DFT results

With r²SCAN, we obtain for Sb_As substitutional defect in the As core of a 60° full dislocation in GaAs (gallium monoarsenide) (F$\bar{4}$3m) (Burgers vector 1/2⟨110⟩, line along ⟨110⟩, glide plane (111), core structure: glide set, with a 5/7 ring and a single period, one defect per 16.0 Å of line) a distance from Sb to its nearest atom (in the bulk, charge 0) of 2.59 Å, a Löwdin charge of Sb (in the bulk, charge 0) of 0.22 e and a relaxation volume (in the bulk, charge 0) of 11.3 Å³. With r²SCAN, we obtain for Sb on Al's site at the Sb core of the 30° Shockley partial in AlSb (F-43m) (Burgers vector 1/6⟨112⟩, line along ⟨110⟩, glide plane (111), core structure: glide set, with its core atoms paired along the line, one defect per 17.5 Å of line) a distance from Sb to its nearest atom (at the core, charge -2) of 2.85 Å, a Löwdin charge of Sb (at the core, charge -2) of 0.23 e, a distance of its best site from the core's centre (charge -2) of 2.2 Å and an excess Voronoi volume of its best site in the clean core (charge -2) of 6.5 %.